With r²SCAN with half a core hole, we obtain for an O atom (neighbours Ga at 1.88 Å (which has 4 O), Zn at 2.04 Å (4 O), Zn at 2.04 Å (5 O), In at 2.14 Å (5 O)) in glassy InGaZnO₄ (defect-free, melt-quenched sample 6, broadened by 1 eV, energy scale aligned to the experimental peak of ZnO) (remark: not checked against measurements; a learned potential made the glass) a maximum cross-section σ_max of the 1st of 5 O K-edge absorption peaks of 1.09 Mb, an absolute height of the 2nd of 5 peaks in the oxygen K-edge absorption spectrum of 1.11 Mb, an oxygen K-edge X-ray absorption cross section at peak 3 of 5 of 1.09 Mb, an O K-edge NEXAFS peak height (absolute cross section, 4th of 5 peaks) of 1.06 Mb and an O K-edge NEXAFS peak height (absolute cross section, 5th of 5 peaks) of 0.47 Mb.